Computed values

CH adsorbed on Mo(111), 1.2 nm² cell; rev-vdW-DF2; average formation energy per adsorbed species at 0.8 per square nanometre, relative to CH4 and H2 in the gas phase: 0.56 eV; average formation energy per adsorbed species at 3.3 per square nanometre, relative to CH4 and H2 in the gas phase: 0.36 eV; average formation energy per adsorbed species at 5.8 per square nanometre, relative to CH4 and H2 in the gas phase: 0.35 eV
the reaction Ni(PF3)4* → Ni(PF3)3* + PF3* on Al/Ni-terminated NiAl(110) precovered with 12.2 Al per nm², 1.64 nm² cell; RPBE//rev-vdW-DF2 (remark: the reactant is unbound in this method, so this means little); reaction barrier measured from the adsorbed reactant: 1.60 eV
bare Cu2O(111), ordered monolayer of the alcohol C8H18O (R-OH → RO* + H*, R = octyl, H* on a surface anion), 4.84 molecules per nm², 3 per cell; rev-vdW-DF2 (remark: this kind of calculation missed its lab check; such changes were mostly too negative; a non-stoichiometric surface may be more stable; not every molecule is bonded to the surface; protons moved, so the layer isn't quite the equation's product; includes a rearrangement of the surface); change in work function after coating, taken as the vacuum-level step with band bending neglected: -1.76 eV
SiOCH, modeled as methylated amorphous SiO2 with 2.8 Si-CH3 and 1.4 OH per nm², reaction O-H* + GeCl4 → O-GeCl3* + HCl, 1.45 nm² cell, gas at 10 Pa; transition-state theory on rev-vdW-DF2//r2SCAN+rVV10 (remark: not checked against measurements; one patch of a glass that a learned potential made; the slab may have a lower form); activation energy from the local Arrhenius slope for gaseous product desorption at 250 °C: 0.18 eV; lg(k_des/s⁻¹) for gaseous product desorption, T = 250 °C: 12.6
amorphous InGaZnO4 with 6.9 OH per nm²; HSE06//r2SCAN+rVV10 (remark: one small patch, and a learned potential made the glass; the surface is metastable, as it has a lower form; a thin slab's edges, which may be those of its other face); valence band maximum relative to vacuum: -6.69 eV; vacuum-aligned conduction band minimum: -3.65 eV
gaseous Ru(EtCp)Et(CO)2, name: dicarbonyl(ethyl)(ethylcyclopentadienyl)ruthenium; ωB97X-D3(BJ); Hirshfeld partial charge on ruthenium: 0.33 e; Hirshfeld charge on the EtCp ligand: -0.01 e; Hirshfeld fragment charge of C2H5: -0.18 e; stockholder (Hirshfeld) charge on each carbon monoxide ligand: -0.07 e
bilayer of PtSSe (S-Pt-Se from the bottom) on H-MoTe2 sliding from AbA BaC to AbA CbA stacking, sites lettered from the bottom, anions in capitals, strained to a common lattice; r2SCAN+rVV10 (remark: not checked against measurements); unit-cell parameter: 3.571 Å; biaxial strain of the H-MoTe2 layer: 0.99 %; biaxial strain of the PtSSe (S-Pt-Se from the bottom) layer: -0.98 %; magnitude of the electrostatic potential step across a lone PtSSe layer on this lattice: 0.736 V; change in the vacuum-to-vacuum electric potential difference, top minus bottom: -87.0 mV; 2D switchable OOP polarization (half the absolute change in dipole moment per area): 0.385 pC/m
interstitial F at the asymmetric 52.2° grain boundary (3 -4 0)/(2 -11 10) (Σ75) in fcc Cu, site ranked 45 of 62 from the most stable by a learned potential, 1.04 solute atoms per nm²; r2SCAN (remark: the solute changed the boundary's structure); d_min(F-Cu): 2.13 Å; net atomic charge of the F solute from Bader analysis: -0.76 e; Voronoi polyhedron volume of the F impurity: 12.6 Å³
wurtzite GaN with 25% Sr and 25% Hf on the cation sublattice, stress-free, one quasi-random Ga24Sr12Hf12N48 cell; r2SCAN+rVV10; average effective coordination number of N: 3.1; mean N bond length: 2.007 Å
Pca2₁ HfO2 with 12.5% La on cation sites, compensated by vacancies on 3.12% of O sites, stress-free, one quasi-random Hf28La4O62 cell, single domain, axis 1 the long one and 3 along the polarization as counted from fluorite; r2SCAN (remark: not checked against measurements); stiffness tensor element c11: 285 GPa; stiffness tensor element c22: 359 GPa; stiffness tensor element c33: 358 GPa; stiffness tensor element c23: 130 GPa; stiffness tensor element c13: 113 GPa; stiffness tensor element c12: 114 GPa
gaseous CaI2⁺, doublet, rearranged, cation of: calcium diiodide; ωB97X-D3(BJ); energy of zero-point vibrations: 0.037 eV
Ru(10-15) surface reaction Ru(acac)3* → Ru(CH3C(O)CHC(CH2)O)(acac)2* + H*, acac: acetylacetonate; harmonic transition-state theory on optB88-vdW//rev-vdW-DF2 (remark: the same calculation in rev-vdW-DF2 missed its lab check on barriers); log₁₀ of the forward rate constant kf (s⁻¹) at 200 °C: 7.9; log₁₀ of the forward rate constant kf (s⁻¹) at 300 °C: 8.7; log₁₀ of the forward rate constant kf (s⁻¹) at 400 °C: 9.2; log10 of the reverse reaction rate per site in s⁻¹ at unit coverages and 300 °C: 1.6; reactive sticking coefficient at 300 °C (log10): 0.0
diamond cubic silicon (Fd-3m, #227), antimony–vacancy pair (E center) (v_Si–Sb_Si), charge -2, spin 1/2, about D3d symmetry, nucleus: Si with 4 Si at 2.36 Å, 3.84 Å from the atom with the most spin, mean of 6 alike; DD-PBE0 on HSE06 geometries (remark: probably depends on the cell's size; sensitive to the k-mesh; rough, as it's sensitive to the k-mesh; the isotropic part lacks core polarization); A_iso(²⁹Si): -4.88 MHz; A_dip(²⁹Si) (A∥ = A_iso + 2A_dip): -0.12 MHz
amorphous InGaZnO_x (In/Ga/Zn molar ratio 1/2/1), O atom (bonded to 1 Ga and 3 Zn at 1.92 to 2.05 Å), defect-free, quenched sample 1; r2SCAN with semicore states (remark: such values missed their lab check; a learned potential made the glass); ¹⁷O quadrupolar coupling constant C_Q: 1.37 MHz
4H polytype of SiC (P6₃mc) in which phosphorus occupies 0.781% of the carbon sites (3.8×10²⁰ dopants per cm³), periodic array of neutral dopants, site beside 4 Si (quasi-cubic), at the undoped r2SCAN lattice, site symmetry 3m, no spin-orbit coupling; TASK on r2SCAN geometries (remark: not checked against measurements; another form is close in energy, and other methods may prefer it); relative band velocity at EF (doped/undoped, with the dopant-array band-folding correction): 0.99; spectral weight retained by the unfolded band at EF: 74 %; projection of the band onto P atoms at the Fermi surface: 2.3 %; band weight on replaced host atom (undoped, at FS): 0.4 %
wurtzite Al0.67Sc0.33N with 16.7% Gd on the cation sublattice, stress-free, one quasi-random Al24Sc16Gd8N48 cell, uniform polarization reversal through the layered hexagonal structure; r2SCAN; spontaneous polarisation along c, taken as half the switched charge: 94.3 μC cm⁻²